{"compound": "Sr2Pt3InAl4", "space_group": "P-4m2", "method": "DFT-r2SCAN", "number of electrons in occupied 5d states per Pt atom": 9.2, "occupied Pt 5d band centre relative to E_F [eV]": -3.61, "number of electrons in occupied 5s states per In atom": 1.0, "occupied In 5s band centre relative to E_F [eV]": -6.45, "number of electrons in occupied 5p states per In atom": 2.5, "occupied In 5p band centre relative to E_F [eV]": -3.28}
{"compound": "Fe2GeO5", "space_group": "P-1", "method": "r2SCAN+U", "number of electrons in occupied 3d states per Fe atom": 5.6, "occupied Fe 3d band center relative to the valence band maximum [eV]": -5.95, "number of electrons in occupied 4s states per Ge atom": 0.5, "occupied Ge 4s band center relative to the valence band maximum [eV]": -7.90, "number of electrons in occupied 4p states per Ge atom": 0.9, "occupied Ge 4p band center relative to the valence band maximum [eV]": -4.72}
{"compound": "In(SeO₃)(OH)", "space_group": "P1̄, No. 2", "method": "DFT-r2SCAN", "number of electrons in occupied 4p states per Se atom": 2.1, "occupied Se 4p band center relative to the valence band maximum [eV]": -4.58, "number of electrons in occupied 2p states per O atom": 4.9, "occupied O 2p band center relative to the valence band maximum [eV]": -2.50}
{"compound": "Pa2VF11", "space_group": "C2/c", "method": "DFT-r2SCAN", "number of electrons in occupied 2p states per F atom": 5.4, "occupied F 2p band centre relative to E_F [eV]": -6.37}
{"compound": "C₃₂H₃₀Cu₂N₆O₆", "space_group": "P1̄, No. 2", "method": "r2SCAN+rVV10", "number of electrons in occupied 2p states per C atom": 2.6, "occupied C 2p band center relative to the valence band maximum [eV]": -5.84, "number of electrons in occupied 2p states per O atom": 4.7, "occupied O 2p band center relative to the valence band maximum [eV]": -4.66}
{"compound": "FeF₂", "space_group": "Pbca, No. 61", "method": "r2SCAN+U", "number of electrons in occupied 3d states per Fe atom": 6.1, "occupied Fe 3d band center relative to the valence band maximum [eV]": -3.28, "number of electrons in occupied 2p states per F atom": 5.7, "occupied F 2p band center relative to the valence band maximum [eV]": -5.32}
{"compound": "CuScTe2", "space_group": "P2/m", "method": "r2SCAN+rVV10", "number of electrons in occupied 3d states per Cu atom": 9.8, "occupied Cu 3d band centre relative to E_F [eV]": -3.00, "number of electrons in occupied 3d states per Sc atom": 1.8, "occupied Sc 3d band centre relative to E_F [eV]": -2.90, "number of electrons in occupied 5s states per Te atom": 1.8, "occupied Te 5s band centre relative to E_F [eV]": -11.86}
{"compound": "Cs₆SrCl₈", "space_group": "R3̄, No. 148", "method": "r2SCAN+rVV10", "number of electrons in occupied 5p states per Cs atom": 6.0, "occupied Cs 5p band center relative to the valence band maximum [eV]": -6.09, "number of electrons in occupied 3p states per Cl atom": 5.8, "occupied Cl 3p band center relative to the valence band maximum [eV]": -0.67}
{"compound": "Ti₈CrGa₂", "space_group": "Immm, No. 71", "method": "DFT-r2SCAN", "number of electrons in occupied 3d states per Ti atom": 2.9, "occupied Ti 3d band centre relative to E_F [eV]": -1.36, "number of electrons in occupied 3d states per Cr atom": 5.3, "occupied Cr 3d band centre relative to E_F [eV]": -1.75, "number of electrons in occupied 4s states per Ga atom": 1.2, "occupied Ga 4s band centre relative to E_F [eV]": -6.86}
{"compound": "CaLaNiAu", "space_group": "Amm2, No. 38", "method": "DFT-r2SCAN", "number of electrons in occupied 5d states per La atom": 2.4, "occupied La 5d band centre relative to E_F [eV]": -2.00, "number of electrons in occupied 4f states per La atom": 0.2, "occupied La 4f band centre relative to E_F [eV]": -1.53, "number of electrons in occupied 3d states per Ni atom": 9.0, "occupied Ni 3d band centre relative to E_F [eV]": -1.53}
{"compound": "In₃PaBr₇", "space_group": "Cm, No. 8", "method": "r2SCAN+rVV10", "number of electrons in occupied 4p states per Br atom": 5.3, "occupied Br 4p band center relative to the valence band maximum [eV]": -3.37}
{"compound": "AgGaO(SO₄)", "space_group": "C2/c, No. 15", "method": "DFT-r2SCAN", "number of electrons in occupied 4d states per Ag atom": 9.9, "occupied Ag 4d band center relative to the valence band maximum [eV]": -1.17, "number of electrons in occupied 4s states per Ga atom": 0.5, "occupied Ga 4s band center relative to the valence band maximum [eV]": -7.28, "number of electrons in occupied 4p states per Ga atom": 0.8, "occupied Ga 4p band center relative to the valence band maximum [eV]": -6.07}
{"compound": "hexagonal KLiSO₄", "method": "DFT-r2SCAN", "number of electrons in occupied 3p states per K atom": 6.0, "occupied K 3p band center relative to the valence band maximum [eV]": -11.08, "number of electrons in occupied 3p states per S atom": 1.2, "occupied S 3p band center relative to the valence band maximum [eV]": -5.92, "number of electrons in occupied 2p states per O atom": 5.0, "occupied O 2p band center relative to the valence band maximum [eV]": -2.57}
{"compound": "RbMn(SO₄)₂", "space_group": "C2/m, No. 12", "method": "r2SCAN+U", "number of electrons in occupied 2p states per O atom": 4.9, "occupied O 2p band center relative to the valence band maximum [eV]": -3.29}
{"compound": "BaAg₂VSe₃S", "space_group": "P1, No. 1", "method": "r2SCAN+rVV10", "number of electrons in occupied 4d states per Ag atom": 9.8, "occupied Ag 4d band centre relative to E_F [eV]": -4.30, "number of electrons in occupied 5p states per Ba atom": 6.0, "occupied Ba 5p band centre relative to E_F [eV]": -13.33, "number of electrons in occupied 3d states per V atom": 3.7, "occupied V 3d band centre relative to E_F [eV]": -2.58}
{"compound": "IrZnIn₄", "space_group": "I4/mcm, No. 140", "method": "DFT-r2SCAN", "number of electrons in occupied 5p states per In atom": 2.1, "occupied In 5p band centre relative to E_F [eV]": -3.56}